Computed values

r2SCAN meta-GGA predicts that the SrCuScTe3(100) surface [#62] has a surface energy of 0.41 J/m2.

r2SCAN meta-GGA gives the beta-Mn-type Mo3Al2C(110) surface a surface energy of 2.23 J/m2.